First-principles data

zinc-blende GaAs (F-43m), O on As's site next to Te on As's site, charge +1, spin 1/2, about C1 symmetry
functional: DFT-HSE06
remark: this charge is never the stable one
net spin on all the As atoms: 0.30 electrons
net spin on all the Ga atoms: 0.60 electrons
net spin on all the O atoms: 0.09 electrons
net spin on all the Te atoms: 0.01 electrons